First-principles data

1. SrCdSnH2 (P3m1): r2SCAN formation energy -0.36 eV/atom
2. ZrWN2 (P-6m2): PBEsol volume 12.5 Å³/atom